At the HSE level, interstitial H in amorphous Sn-Zn oxide (Sn:Zn = 1:2) (154-atom sample no. 5, Fermi level at the conduction band minimum, against ½H2) (remark: a learned potential made the glass; not checked against measurements; includes a lasting rearrangement of the glass) shows a formation energy at the most stable site (charge -1, as a hydroxyl beside two trapped electrons) of -0.87 eV.
According to PBE0-D3(BJ)//ωB97X-D3(BJ), the reactant complex of the gas-phase protolysis RuClF4 + HCl → RuCl2F3 + HF (quartet) (remark: not checked against measurements) has an enthalpy at 298 K relative to the separated reactants of -50.2 kJ/mol.
At the HSE06 on r2SCAN geometries level, an O atom (bonded to 1 Ga and 3 Zn; 2.70 Å from the defect) at interstitial H (charge -1; as a hydroxyl; nearest metals Zn at 2.4 Å, Zn at 2.5 Å, Zn at 2.5 Å, Zn at 2.6 Å and Ga at 2.8 Å) in amorphous Ga-Zn oxide (Ga:Zn = 1:5) (remark: such values missed their lab check; a learned potential made the glass; metals trap two of the electrons, and in HSE06 such forms are almost never as stable as charge +1; includes a lasting rearrangement of the glass) shows a quadrupole coupling C_Q of ¹⁷O of 3.28 MHz.
According to HSE, a Mg_{In}-V_{In} pair in bixbyite In2O3 (ground-state configuration in each charge state) (remark: the pair may not be bound; the supercell may bias an open shell's anisotropy; not checked against measurements) has a slope of the formation energy with tensile biaxial strain in the (001) plane (charge -3, Fermi level at the valence band top, minimum over orientations) of -75 meV/%, a slope of the formation energy with tensile biaxial strain in the (001) plane (charge -3, Fermi level at the valence band top, maximum over orientations) of -39 meV/%, a slope of the formation energy with tensile strain under uniaxial stress along [110] (charge -3, Fermi level at the valence band top, minimum over orientations) of -47 meV/% and a slope of the formation energy with tensile strain under uniaxial stress along [110] (charge -3, Fermi level at the valence band top, maximum over orientations) of 7 meV/%.